{"formula": "Zr2AlN MAX phase", "case": "Al-site Ge, with 12.5% germanium", "xc": "DFT (PBE)", "unit-cell edge length a [Å]": 3.249, "lattice parameter c [Å]": 14.37, "⟨d⟩ from the doped site to its 12 NNs [Å]": 3.100, "change in average atomic volume [%]": -0.552}
{"formula": "rhombohedral GeSb2Te4", "sg": "R3m", "case": "two-dimensional (2D) nanosheet, 1-layer slab", "xc": "DFT (PBEsol)", "remark": "doubtful", "E_vac − E_VBM [eV]": 5.21}
{"formula": "1T-TiSe2", "sg": "P-3m1", "case": "sheet, 1 layer", "xc": "r2SCAN+D3(BJ)", "average nearest-neighbor distance ⟨dNN⟩ [Å]": 2.550, "thickness between the outermost atoms [Å]": 3.051, "unit-cell edge length a [Å]": 3.540}
{"formula": "β-MoB2", "xc": "PBE+rVV10L", "remark": "doubtful: it includes the strain energy of another functional's geometry", "ΔEf [eV atom⁻¹]": -0.46, "observed": "MoB2 (hexagonal, P6/mmm): formation enthalpy = -96.3 kJ/mol (298 K)"}
{"formula": "alpha-quartz SiO2", "case": "(0001) facet, 9.1 Å thick", "xc": "r2SCAN0+D4", "E_vac − E_CBM [eV]": 3.66, "observed": "SiO2 (phase not stated): electron affinity = 0.9 eV"}
{"formula": "MgO", "case": "(001) facet, 17.0 Å thick", "xc": "DFT (LDA)", "surface formation energy [J/m2]": 1.17, "observed": "surface energy = 1.2 J/m² (rock-salt, (001) face)"}
{"formula": "trigonal Au5CuSn6", "sg": "P-3m1", "case": "(10-10) facet, 3.8 Å thick", "xc": "DFT (PBE)", "remark": "doubtful", "near-Fermi-level density of states (DOS, window half-width ≈ 0.2 eV) [states/eV per atom]": 0.668}
{"formula": "trigonal ordered CuIn0.5Al0.5O2", "sg": "P-3m1", "case": "(10-10) facet, 8.0 Å thick", "xc": "DFT (r2SCAN)", "E_vac − E_VBM [eV]": 4.82}
{"formula": "cubic ordered KTa0.5Nb0.5O3", "sg": "Fm-3m", "case": "neutral vacancy on the K sublattice, 40-atom supercell", "xc": "DFT (PBE)", "remark": "doubtful", "total spin magnetic moment of the cell [μB]": 0.165, "largest single-site spin moment (m_max) [μB]": 0.008}
{"formula": "hexagonal PbCdTe2", "sg": "P63mc", "case": "two-dimensional (2D) nanosheet, 1-layer slab", "xc": "DFT (LDA)", "theoretical band gap [eV]": 0.00}
{"formula": "3R-NbS2", "case": "two-dimensional (2D) nanosheet, 1-layer slab", "xc": "PBE+D3(BJ)", "average nearest-neighbor distance ⟨dNN⟩ [Å]": 2.472, "thickness between the outermost atoms [Å]": 3.134, "unit-cell edge length a [Å]": 3.311}
{"formula": "trigonal Al2NP", "sg": "P3m1", "case": "(11-20) facet, 6.9 Å thick", "xc": "DFT (LDA)", "surface formation energy [J/m2]": 0.57}
{"formula": "monoclinic ordered In0.6Al0.4P0.2As0.8", "sg": "Cm", "xc": "PET-OMat-S (machine-learned potential)", "lowest zone-center optical phonon frequency (negative if imaginary) [1/cm]": 50.02}
{"formula": "tetragonal TiZnGa2", "sg": "P4/mmm", "case": "neutral vacancy on the Ti sublattice, 32-atom supercell", "xc": "DFT (PBE)", "near-Fermi-level density of states (DOS, window half-width ≈ 0.4 eV) [states/eV per atom]": 0.372}
{"formula": "trigonal ordered MoS1.25Se0.75", "sg": "P3m1", "case": "Mo-site W (site 1 of 4), 1 in every 12 substituted", "xc": "SevenNet-0+D3(BJ) (machine-learned potential)", "substitution energy [eV]": 0.17}
{"formula": "trigonal HfO2", "sg": "P-3m1", "case": "neutral vacancy on the O sublattice, 27-atom supercell", "xc": "r2SCAN+rVV10", "theoretical largest energy gap near the Fermi level [eV]": 2.995, "theoretical electronic gap between occupied and empty levels [eV]": 1.136, "observed": "undoped HfO2 (amorphous): band gap = 5.7 eV (electron energy loss spectroscopy)"}
{"formula": "Hf2ZrS2Se4", "case": "Hf-site Nb (next to 1 S and 5 Se) in a sheet, 1 in every 6 substituted", "xc": "DFT (PBE)", "remark": "doubtful", "total spin magnetic moment of the cell [μB]": 1, "largest single-site spin moment (m_max) [μB]": 0.376}
{"formula": "rhombohedral ordered Cd0.5Zn0.5O", "sg": "R3m", "case": "neutral Zn self-interstitial, 28-atom simulation cell, with respect to the elemental phases", "xc": "DFT (PBE)", "energy of formation [eV]": 0.96}
{"formula": "trigonal SrSnMoO6", "sg": "P312", "case": "(11-20) facet, 8.0 Å thick", "xc": "DFT (PBE)", "E_vac − E_CBM [eV]": 5.49}
{"formula": "trigonal Ti2ZrSSe5", "sg": "P3m1", "xc": "DFT (r2SCAN)", "near-Fermi-level density of states (DOS, window half-width ≈ 0.4 eV) [states/eV per atom]": 0.196}
{"formula": "rutile TiO2", "sg": "P42/mnm", "case": "(001) facet, 4.5 Å thick", "xc": "WC", "E_vac − E_CBM [eV]": 4.04, "observed": "TiO2 (rutile, P42/mnm): electron affinity = 3.9 eV (approximate)"}
{"formula": "cubic ordered Mg0.5Cd0.5In2O4", "sg": "F-43m", "xc": "DFT (r2SCAN)", "electron band mass [m_e]": 0.23}
{"formula": "orthorhombic NaGe2N3", "sg": "Cmc21", "case": "(110) facet, 10.1 Å thick", "xc": "DFT (PBE)", "E_vac − E_VBM [eV]": 4.67}
{"formula": "tetragonal LaZnPO", "sg": "P4/nmm", "case": "Zn-site Al, (001) biaxial strain ε∥ = -2.4% (ordered-cell indexing), 1 of 8 sublattice sites", "xc": "DFT (PBE)", "substitution energy [eV]": 0.35}
{"formula": "monoclinic ordered MoTe1.5S0.5", "sg": "Cm", "case": "two-dimensional (2D) nanosheet, 2 ML", "xc": "r2SCAN+rVV10", "remark": "doubtful", "E_vac − E_VBM [eV]": 5.42}
{"formula": "triclinic Ga2AlAs3", "sg": "P1", "case": "neutral As-on-Al antisite defect (site 2 of 2), 24-atom supercell", "xc": "AM05", "theoretical electronic gap between occupied and empty levels [eV]": 0.000}
{"formula": "monoclinic Ti2SiTe6", "sg": "C2/m", "case": "(010) facet, 3.6 Å thick", "xc": "PET-OMat-S (machine-learned potential)", "surface formation energy [J/m2]": 0.17}
{"formula": "MgZnO2", "sg": "P-4m2", "case": "N substituting for O, 1 in 16", "xc": "DFT (PBE)", "unit-cell edge length a [Å]": 3.280, "lattice parameter c [Å]": 4.589, "⟨d⟩ from the doped site to its 4 NNs [Å]": 2.023, "change in average atomic volume [%]": 0.579}
{"formula": "Nb2C", "case": "slab cut parallel to the (10-10) plane, ~11 Å thick", "xc": "DFT (LDA)", "electron work function [eV]": 3.56}
{"formula": "trigonal Li3FeF6", "sg": "P-31m", "xc": "DFT (LDA)", "remark": "doubtful", "theoretical electronic gap between occupied and empty levels [eV]": 0.985}
{"formula": "monoclinic ordered Sn0.25Ge0.25Si0.5O2", "sg": "Pm", "case": "neutral vacancy on the Si sublattice (site 2 of 2), 48-atom simulation cell, with respect to the elemental phases", "xc": "DFT (r2SCAN)", "energy of formation [eV]": 14.30}
{"formula": "hexagonal BiCu", "sg": "P63/mmc", "case": "(11-20) facet, 11.1 Å thick", "xc": "DFT (r2SCAN)", "electron work function [eV]": 4.32}